Computed values

Compound & Symmetry & Method & Remark & Result \\
\hline
Pd6MnNb & P4/mmm & DFT (r2SCAN) & - & resistivity times mean free path along worst axis 57.3 ×10⁻¹⁶ Ω m²; spin polarisation of current 23 % \\
Ni3RhPt2 & P4/mmm & DFT (r2SCAN) & - & magnetic moment 0.74 μB/atom \\
PtSr6P2N & P2_1/c & r2SCAN+rVV10 & - & mean Bader charge (Sr) 1.34 e; mean Bader charge (Pt) -1.93 e; mean Bader charge (P) -2.06 e; mean Bader charge (N) -2.02 e \\
CaHgAl2Br8 & R-3 & hybrid DFT (HSE06) & - & calculated band gap 3.75 eV \\
MnNa2Br2Cl2 & Cmmm & r2SCAN+U+rVV10 & - & electron effective mass 2.10 m_e \\
BiAgBaSe3 & P2_1/m & r2SCAN+rVV10 & - & formation energy -1.03 eV/atom \\
Bi4SnAg3Ba2 & P-4m2 & r2SCAN+rVV10 & - & states at the Fermi level per eV per atom of its element (Ba 5d) 0.15; states at the Fermi level per eV per atom of its element (Ag 4d) 0.040; states at the Fermi level per eV per atom of its element (Sn 5s) 0.11; states at the Fermi level per eV per atom of its element (Sn 5p) 0.25; states at the Fermi level per eV per atom of its element (Bi 6s) 0.027; states at the Fermi level per eV per atom of its element (Bi 6p) 0.29 \\
BCl3 & P6_3/m & r2SCAN+rVV10 & - & distance to the next valence band 0.00 eV \\
LaCu2Ga2 & I4/mmm & DFT (r2SCAN) & - & mean Bader charge (La) 1.53 e; mean Bader charge (Cu) -0.42 e; mean Bader charge (Ga) -0.34 e \\
Sn4PdCo & R-3m & DFT (r2SCAN) & - & bulk modulus 96 GPa \\
CaAg3 & Pmmn & DFT (r2SCAN) & - & field gradient Vzz (Ca) -0.21 ×10²¹ V/m²; field gradient's asymmetry (Ca) 0.15; quadrupole coupling size (Ca) 0.207 MHz; highest NQR line (Ca) 0.044 MHz \\
DyNi(SO4)(OH)3 & Pnma & hybrid DFT (HSE06) & 4f moments left out & sizes of the largest moments within atomic spheres (Ni) 1.72 μB \\
Rh3MgY2Ge4 & P-4m2 & DFT (r2SCAN) & - & permittivity at 633 nm (ε1) -4.3; permittivity at 633 nm (ε2) 11 \\
GaIn2F5 & C2/c & r2SCAN+rVV10 & - & gap slope with pressure -212 meV/GPa; calculated gap slope with log volume 4.25 eV; calculated least direct gap slope with log volume 3.03 eV; hydrostatic bulk modulus 20.0 GPa \\
Ag7SiF12 & R-3 & hybrid DFT (HSE06) & - & calculated band gap 0.00 eV \\
Al4FeY2Ge2 & I4/mmm & DFT (r2SCAN) & - & quadrupole coupling size (Al) 13.9 MHz; highest NQR line (Al) 3.71 MHz; field gradient Vzz (Ge) 2.74 ×10²¹ V/m²; field gradient's asymmetry (Ge) 0.02; quadrupole coupling size (Ge) 13.0 MHz; highest NQR line (Ge) 2.17 MHz \\
Ba2ScInS5 & Cmc21 & r2SCAN+rVV10 & - & field gradient Vzz (Sc) 1.46 ×10²¹ V/m²; field gradient's asymmetry (Sc) 0.06; quadrupole coupling size (Sc) 7.78 MHz; highest NQR line (Sc) 1.67 MHz; field gradient Vzz (In) 11.1 ×10²¹ V/m²; field gradient's asymmetry (In) 0.76 \\
RuBa2Rb3O6 & C2/m & DFT (r2SCAN) & - & electron density of states mass 12 m_e; effective density of conduction states at 300 K 1e+21 per cm³; distance to the next conduction band of its spin 0.00 eV; hole mass 7.1 m_e; hole density of states mass 10 m_e; effective density of valence states at 300 K 8.1e+20 per cm³ \\
Sn2MgTe3 & Fddd & r2SCAN+rVV10 & - & field gradient Vzz (Mg) 0.164 ×10²¹ V/m²; field gradient's asymmetry (Mg) 0.39; quadrupole coupling size (Mg) 0.790 MHz; highest NQR line (Mg) 0.230 MHz \\
Y6P5F & C2/m & DFT (r2SCAN) & - & mean Bader basin volume (Y) 15.6 Å³; mean Bader basin volume (P) 30.7 Å³; mean Bader basin volume (F) 17.2 Å³ \\
GaCo5Y5 & Cmcm & DFT (r2SCAN) & - & mean Bader charge (Y) 1.47 e; mean Bader charge (Co) -1.31 e; mean Bader charge (Ga) -0.77 e \\
Au2La13 & P-1 & DFT (r2SCAN) & - & volume 34.9 Å³/atom \\
InY2Si & P2_1/m & DFT (r2SCAN) & - & reflectance (450 nm) 43 %; reflectance (550 nm) 42 %; reflectance (633 nm) 41 %; reflectance (650 nm) 41 % \\
Pd2RuYB & P4/mmm & DFT (r2SCAN) & - & formation energy -0.64 eV/atom \\
AgKF4 & I4/mcm & DFT (r2SCAN) & - & hole mass (in the ab plane) 3.7 m_e; hole mass (along c) 14 m_e \\
PtCdF6 & R-3 & DFT (r2SCAN) & - & electron mass (in the ab plane) 3.3 m_e; electron mass (along c) 1.7 m_e \\
C12H12Na2O14Rb2 & P-1 & r2SCAN+rVV10 & - & elastic constant (C44) 18.5 GPa; elastic constant (C55) 18.6 GPa; elastic constant (C66) 23.7 GPa; elastic constant (C14) 11.6 GPa; elastic constant (C15) 8.3 GPa; elastic constant (C16) 13.7 GPa \\
Y3Li4SbSe8 & R-3m & DFT (r2SCAN) & - & r2SCAN gap without the coupling 1.84 eV \\
Sn2Ga2Zr5 & Cmce & DFT (r2SCAN) & - & mean Bader charge (Zr) 1.25 e; mean Bader charge (Ga) -1.60 e; mean Bader charge (Sn) -1.51 e \\
Mn5SnP6O24 & P1 & r2SCAN+U & - & electron effective mass 5.00 m_e \\
NiTi2Ge2 & C2/m & DFT (r2SCAN) & metallic, and in good metals electrons carry most of the heat & bulk over shear modulus 2.08; longitudinal sound speed 6.11 km/s; transverse sound speed 3.31 km/s; mean sound speed 3.69 km/s; Debye temperature 448 K; minimum lattice thermal conductivity 1.2 W/(m K) \\
RuMoNb4 & P4/mmm & DFT (r2SCAN) & - & states at the Fermi level 0.48 per eV per atom \\